Computed values

a C dangling bond (backed by three Si) with added F near the interface of SiO2 on the polar faces of 4H-SiC (model 2), 1.0 Å into the 4H-SiC from interface 2, the C face, (000-1), of 4H-SiC against SiO2
functional: HISS
remark: one site in one model; the site was built around H, so may be tight; a lower structure may be missing; not checked against measurements
ΔE_rxn of passivation by atom exchange with molecular F2 (< 0 if exothermic, mid-gap Fermi level in 4H-SiC): -2.84 eV
passivation ΔE (exothermic negative) for reaction with HF giving off 1/2 H2, Fermi level at gap center of 4H-SiC: 0.20 eV

F-decorated V_N near the interface between Si3N4 and the polar GaN surfaces, interface 1 (Si3N4 on Ga-polar GaN(0001)), 3.9 Å into the GaN
functional: HISS
remark: one site in one model; not checked against measurements
passivation reaction energy relative to F2 molecules, with the Fermi level at GaN midgap (negative if exothermic): -4.64 eV
passivation energy using HF, liberating 1/2 H2, negative when exothermic, with EF at gap centre of GaN: -1.60 eV

(V_O + 2F) defect near the interface of Al2O3 with the In0.5Ga0.5As(110) substrate, distance to interface 1: 0.3 Å, in the a-Al2O3 that adjoins the (110)-oriented top surface of In0.5Ga0.5As there
functional: hybrid DFT (HSE06)
remark: one site in one model; includes a wider rearrangement of the stack; not checked against measurements
passivation reaction energy relative to F2 molecules, with the Fermi level at In0.5Ga0.5As midgap (negative if exothermic): -7.69 eV
passivation reaction energy (negative if exothermic) from 2 HF, releasing H2 (Fermi level at mid-gap of In0.5Ga0.5As): -1.88 eV

near-interface V_O–F defect in the o-Hf0.5Zr0.5O2(100)/a-SiO2 stack, 1.8 Å from interface 1, on the orthorhombic Hf0.5Zr0.5O2 side
functional: HISS
remark: one site in one model; the defect moves or rebonds away from this site; not checked against measurements
ΔEr of passivation by F2 gas (ΔEr < 0 exothermic), EF = midgap of orthorhombic Hf0.5Zr0.5O2: -2.98 eV
passivation reaction energy (negative if exothermic) from HF, releasing 1/2 H2 (Fermi level at mid-gap of orthorhombic Hf0.5Zr0.5O2): 0.06 eV

an As vacancy with added F near the interface of Al2O3 on Ga-terminated GaAs(001), 1.7 Å into the GaAs from interface 1, the upper cation-terminated (001) face of GaAs against Al2O3
functional: hybrid DFT (HSE06)
remark: one site in one model; the defect moves or rebonds away from this site; includes a wider rearrangement of the stack; a lower state of another sort isn't counted; its depth differs with its charge; not checked against measurements
passivation reaction energy relative to F2 molecules, with the Fermi level at GaAs midgap (negative if exothermic): -4.21 eV
passivation energy using HF, liberating 1/2 H2, negative when exothermic, with EF at gap centre of GaAs: -1.30 eV

nitrogen vacancy with an added fluorine atom near the interface of HfO2 deposited on GaN(0001), interface 1 (HfO2 on Ga-polar GaN(0001)), 1.5 Å into the GaN
functional: DFT (r2SCAN)
remark: one site in one model; the defect moves or rebonds away from this site; includes a wider rearrangement of the stack; not checked against measurements
passivation reaction energy relative to F2 molecules, with the Fermi level at GaN midgap (negative if exothermic): -3.29 eV
passivation energy using HF, liberating 1/2 H2, negative when exothermic, with EF at gap centre of GaN: -0.47 eV

F-decorated V_N near the interface between SiO2 and the polar GaN surfaces, interface 1 (SiO2 on Ga-polar GaN(0001)), 3.9 Å into the GaN
functional: DFT (r2SCAN)
remark: one site in one model; not checked against measurements
passivation reaction energy relative to F2 molecules, with the Fermi level at GaN midgap (negative if exothermic): -4.38 eV
passivation energy using HF, liberating 1/2 H2, negative when exothermic, with EF at gap centre of GaN: -1.57 eV

an O vacancy with added F near the interface of SiO2 on Si(001) (model 3), 1.8 Å into the amorphous SiO2 from interface 1
functional: hybrid DFT (HSE06)
remark: one site in one model; not checked against measurements
passivation energy E_pass vs. molecular F2 (EF = Ev + Eg/2 of Si, exothermic if negative): -3.69 eV
energy of the passivation reaction consuming HF and liberating 1/2 H2, for a Fermi level in the middle of the Si gap (negative values exothermic): -0.78 eV